DFT results

PET-MAD-S 1.6+D3(BJ) (machine-learned potential) run on Cd4ZnSTe4 (space group Cm), As substituting for Te (site 2 of 4), 1 in 12 finished: substitution energy = 1.1 eV
MS-PBEl run on InGaS3 (space group P61), Nb substituting for In, 1 in 6 (remark: doubtful: it includes the strain energy of another functional's geometry) finished: substitution energy = 0.0 eV
OFR2 run on KCuS (space group #194), Ag_K defect, substitution level 1/8 (remark: doubtful: it includes the strain energy of another functional's geometry) finished: substitution energy = 2.4 eV
r²SCAN run on cubic perovskite SrFeO3 (space group #221), In_Fe defect, substitution level 1/7 finished: substitution energy = 0.8 eV
DFT-LDA run on SrY2F8 (space group P4/mmm), Cl substituting for F, 1 in 24 (remark: doubtful: it includes the strain energy of another functional's geometry) finished: substitution energy = 2.6 eV
PET-OMat-S (machine-learned potential) run on D019 MoCo3, Ni_Mo defect, substitution level 1/6 finished: substitution energy = 1.1 eV
vdW-DF-cx run on ZnCdTe2 (space group #160), In_Zn defect, substitution level 1/7 (remark: doubtful: it includes the strain energy of another functional's geometry) finished: substitution energy = 0.5 eV
AM05 run on wolframite-type ScTaO4, Lu_Sc defect, substitution level 1/4 (remark: doubtful: it includes the strain energy of another functional's geometry) finished: substitution energy = -0.1 eV